- trigonal Rb3I2Cl [P-3m1, No. 164]: r2SCAN+rVV10 rms vibrational amplitude of rubidium along a single axis at T = 298 K 0.185 angstrom, rms vibrational amplitude of iodine along a single axis at T = 298 K 0.187 angstrom, rms vibrational amplitude of chlorine along a single axis at T = 298 K 0.182 angstrom